First-principles data

Formula; System; Functional; Remark; Core-level Hf 4f7/2 binding energy (from the vacuum level of the adsorbate-free surface, calibrated to one measured line) [eV]
OH-terminated amorphous HfO2 (6.7 OH nm⁻²); "surface Hf atom (bonded to 7 O; 2.6 Å below the adsorbate-free surface's top heavy atom) beside intact adsorbed Sn(NMe2)4, surface coverage 0.84 nm⁻²"; HSE06 ΔSCF on r2SCAN+rVV10 geometries; "its lab check passed, but had no case like this; one small patch, and a learned potential made the glass; its calibration, in a metal, may not carry over; at best metastable, as a reacted form is lower; a bond of the surface opens; less sure for a transition metal in a compound"; 21.13